| crystal | symmetry | case | method | remark | result |
|---|---|---|---|---|---|
| interstitial O in amorphous In-Ga-Zn-O with an In:Ga:Zn atomic ratio of 1:1:2 | - | where the defect of charge 0 is a peroxide species, first O coordinated to Ga at 1.89 and 1.97 Å, second to Zn at 2.10 Å and In at 2.14 Å | HSE06 (relaxed in HSE06) | a learned potential made the glass; not checked against measurements, and a related check on crystals missed; one site in one model; includes a lasting rearrangement of the glass; a lower form of another sort isn't counted | charge-state transition level (−/2−) under the CBM 1.78 eV; charge-state transition level (−/2−) referenced to the VBM 0.85 eV |
| monoclinic IGZO | P2/m, no. 10 | N-on-O substitution adjacent to an In vacancy, Ga and Zn ordered in rows, charge +1, spin 1/2, on the In site with 6 O at a mean 2.19 Å and the O site with 1 Ga and 3 In at a mean 2.15 Å, about C1 symmetry, nucleus: O with 1 N at 1.37 Å and 2 In at 2.21 to 2.26 Å, 1.37 Å from the atom with the most spin | DFT-HSE06 | - | ¹⁷O Fermi contact term -19.8 MHz; anisotropic ¹⁷O hyperfine coupling constant b (A∥ = a + 2b) -25.3 MHz; ¹⁷O quadrupolar coupling constant C_Q -10.8 MHz; asymmetry parameter η 0.28; Voronoi spin population of the atom 0.134 electrons; s-projected spin magnetization within the atom's PAW sphere 0.003 electrons |